DFT results

With DFT (r2SCAN), we obtain for Si_C in Y₆In₂C [Fm3̄m] (1 out of 4) an a of 9.910 Å, an average distance from the impurity site to the 6 nearest atoms of 2.619 Å and a volumetric strain based on volume per atom of 3.089 %.
Calculations on Au_Rh in RhPt₃ [I4/mmm] (1 out of 8) with mBEEF yield a DOS within ~0.4 eV of EF of 1.506 states/eV per atom.
Calculations on Sn substituting for Al (next to 3 Ag and 9 Al) in AgCu3Al3 [R3m] (16.7% Sn) with MS-B86bl yield a DOS within ~0.4 eV of EF of 0.315 states/eV per atom.
Calculations on Na_Mo (site 1 of 2) in molybdenum mononitride [P6₃/mmc] (with 25% sodium) with DFT (LDA) yield a DOS within ~0.4 eV of EF of 0.210 states/eV per atom.
Calculations on Bi substituting for Se (6-fold site) in BaCu4Se3 [Cmcm] (1 in 12) with hybrid DFT (HSE06) yield a theoretical HOMO-LUMO gap of 0.000 eV.
Calculations on Si_Al (11-fold site) in CrPt₂Al₄ [C2/m] (1 out of 24) with HSE12 yield a DOS within ~0.4 eV of EF of 0.133 states/eV per atom and a largest local magnetic moment (spin contribution) of 3.604 Bohr magnetons.
Calculations on Ti₃S₄Se₂ [P3m1] with DFT (LDA) yield a DOS within ~0.4 eV of EF of 0.296 states/eV per atom.
Calculations on neutral v_Ca in CaRh₂Ge₂ [P4/nmm] (simulation box of 30 atoms) with HISS yield a DOS within ~0.4 eV of EF of 0.317 states/eV per atom.
Calculations on Ir_Al in NiAs-type aluminum monophosphide [P6₃/mmc] (with 4.17% iridium) with DFT (r2SCAN) yield an a of 3.605 Å, a unit cell dimension c of 5.661 Å, an average distance from the impurity site to the 6 nearest atoms of 2.466 Å and a volumetric strain based on volume per atom of -0.386 %.
When undoped ZnTe (zinc blende, F-43m) is measured, the band gap is 2.25 eV. With hybrid DFT (HSE06), we obtain for Pd_Zn in zinc telluride [P6₄22] (1 out of 12) a theoretical maximum gap around the Fermi energy of 0.413 eV and a theoretical HOMO-LUMO gap of 0.000 eV.
With CAM-B3LYP, we obtain for a neutral Se vacancy (site 3 of 4) in WMo3Se8 [Imm2] (24-atom cell) a theoretical maximum gap around the Fermi energy of 2.628 eV and a theoretical HOMO-LUMO gap of 2.628 eV.
With DFT (r2SCAN), we obtain for the Ba₅Mg₄In₄(101) surface [C2/m] (film 4.7 angstroms in thickness) a vacuum work function of 2.2 eV.
With DFT (PBEsol), we obtain for Sb substituting for Sn (site 2 of 2) in NbPd12Sn3 [P4/mmm] (1 in 6) a DOS within ~0.4 eV of EF of 0.423 states/eV per atom.
With DFT (r2SCAN), we obtain for KFeO₃ [R3̄m] a DOS within ~0.4 eV of EF of 0.371 states/eV per atom.
Calculations on the ScHfIrCo(110) surface [F4̄3m] (film 9.0 angstroms in thickness) with BEEF-vdW yield a magnetic moment per atom of 0.0 μ_B/atom.
Calculations on Ba2Mn2CoNiP4 [C222] with DFT (r2SCAN) yield a formation energy from the elements of -0.9 eV per atom.